DFT results

HSE06 ΔSCF on r²SCAN+rVV10 geometries run on clean InP(110) slab, C atom (bonded to H and 2 C; one of 3 alike) of intact adsorbed pyridine, coverage 0.68 per nm² (remark: its lab check passed, but had no case like this; less sure, as electrons probably drifted into a level that the hole pulls down) finished: core-level C 1s binding energy (from the vacuum level of the adsorbate-free surface, calibrated to one measured line) = 290.46 eV
r²SCAN ΔSCF on r²SCAN+rVV10 geometries run on clean Ge(100)-p(2×2) surface with asymmetric dimers, C atom (in CH3; bonded to 3 H, and to Ge of the surface; one of 2 alike) of the adsorbed product of the step InMe2* → InMe* + Me* (earlier: InMe3 dissociates at its bond to Me), coverage 0.78 per nm² (remark: its lab check passed, but had no case like this; the product may have lower forms) finished: core-level C 1s binding energy (from the vacuum level of the adsorbate-free surface, calibrated to one measured line) = 288.64 eV